formula, symmetry, system, functional, remark, result
chalcopyrite copper gallium diselenide, -, Cu-on-Ga antisite, DD-RSH-CAM, -, luminescence band width at room temperature for capture of a hole by the defect with charge -2 0.22 eV
Sc2WO6, P42/mnm, Mn on Sc's site, r2SCAN with HSE06 band edges, further charges may be stable, emission linewidth at room temperature for electron capture by the +1 charge state 0.63 eV
B-tantalum pentoxide, C2/c, Gd incorporated on the Ta sublattice, DFT-HSE06, further charges may be stable, emission linewidth at room temperature for electron capture by the -1 charge state 0.78 eV
Bi2WO6 (bismuth tungstate), Pca2_1, "Sn incorporated on the Bi sublattice, 4a (0.02, 0.08, 0)", r2SCAN with HSE06 band edges, -, luminescence band width at room temperature for capture of a hole by the defect with charge -1 0.61 eV
tetragonal silicon disulfide, I-42d, B incorporated on the Si sublattice, r2SCAN with HSE06 band edges, further charges may be stable, emission linewidth at room temperature for electron capture by the 0 charge state 0.47 eV
Sr4Ta2O9, P6_3/m, "Ta-on-Sr antisite, Wyckoff position 2b at (0, 0, 0)", r2SCAN with HSE06 band edges, "From another starting structure this defect rearranged the whole cell, so a lower form exists, its energies are upper limits, and its levels may be wrong", luminescence band width at room temperature for capture of a hole by the defect with charge +2 0.63 eV
chalcopyrite magnesium silicon arsenide, -, Si-on-Mg antisite, r2SCAN with HSE06 band edges, -, luminescence band width at room temperature for capture of a hole by the defect with charge +1 0.33 eV
BaSrMgSi2O7, P21, "N on O's site, site 2a at 0.35 0.33 0.74", r2SCAN with HSE06 band edges, -, emission linewidth at room temperature for electron capture by the 0 charge state 0.76 eV
monoclinic wolframite scandium niobate, -, W incorporated on the Nb sublattice, DD-RSH-CAM, -, luminescence band width at room temperature for capture of a hole by the defect with charge 0 0.76 eV
Ca3AsN, Pnma, N vacancy, r2SCAN with HSE06 band edges, further charges may be stable, luminescence band width at room temperature for capture of a hole by the defect with charge +1 0.37 eV
PtIn6Ge2O9, Fm-3m, In-on-Pt antisite, r2SCAN with HSE06 band edges, -, luminescence band width at room temperature for capture of a hole by the defect with charge -1 0.36 eV
tetragonal SrSnO3, I4/mcm, interstitial O, r2SCAN with HSE06 band edges, further charges may be stable, luminescence band width at room temperature for capture of a hole by the defect with charge -2 0.65 eV
Sr2ZnWO6 (strontium zinc tungstate), P2_1/c, Al incorporated on the Zn sublattice, r2SCAN with HSE06 band edges, "further charges may be stable; The perfect crystal gains by a distortion that a defect or a carrier set off in another calculation, so it is probably unstable at 0 K, and these numbers are for the undistorted form", luminescence band width at room temperature for capture of a hole by the defect with charge 0 0.66 eV
Li8Ta2O9, P-1, Li self-interstitial, r2SCAN with HSE06 band edges, further charges may be stable, luminescence band width at room temperature for capture of a hole by the defect with charge 0 0.73 eV
double perovskite lanthanum zinc titanate, -, "F incorporated on the O sublattice, atomic position 4e: 0.34, 0.22, 0.04", r2SCAN with HSE06 band edges, further charges may be stable, luminescence band width at room temperature for capture of a hole by the defect with charge 0 0.62 eV
In2MoO6, P4_2/mnm, vanadium incorporated on the In sublattice, r2SCAN with HSE06 band edges, "further charges may be stable; Its formation energy is below zero at every Fermi level, so either the crystal takes up this defect in bulk, or a competing phase that would limit it isn't listed", luminescence band width at room temperature for capture of a hole by the defect with charge +1 0.56 eV